DFT results

With RPBE, we obtain for F diffusion along the coincidence interface of Ru(0001) with Si-terminated 3C-SiC(111) (4:3 lattice match, 30° rotation, strains of 1.4% and 1.4% in SiC) (remark: the same calculation in r2SCAN missed its lab check; an idealized interface; not relaxed in its magnetic state) an energy of the F_Ru–V_Ru pair relative to the most stable F state there of 0.58 eV.